According to sX-LDA, Ba4Si5Ge3 in R3 (remark: doubtful: it includes the strain energy of another functional's geometry) has an E_mix (ref. BaSi2 and BaGe2, both P4332) of 7.618 meV per atom.

According to MS0, Ba4SiGe7 in R3 (remark: doubtful: it includes the strain energy of another functional's geometry) has an E_mix (ref. BaSi2 and BaGe2, both P4332) of 9.89 meV per atom.